{"compound": "α-cristobalite SiO₂(101) terminated by 4.9 non-geminal single silanol groups per nm²", "system": "reaction O-Sn(NMe2)3* + NH3 → O-Sn(NH2)(NMe2)2* + HNMe2 (co-reactant's ligand exchange; following O-H* + Sn(NMe2)4 → O-Sn(NMe2)3* + HNMe2; the grafted Sn is bonded to one O of the surface), surface cell area 1.63 nm²", "method": "r2SCAN+rVV10", "d(Sn–N) at the TS (bond formed) [Å]": 2.32, "d(H–O) at the TS (bond formed) [Å]": 1.81, "d(H–N) at the TS (bond formed) [Å]": 1.35, "TS bond length of the N–H bond that is cleaved [Å]": 1.03, "TS bond length of the O–H bond that is cleaved [Å]": 1.17, "TS bond length of the Sn–N bond that is cleaved [Å]": 2.16}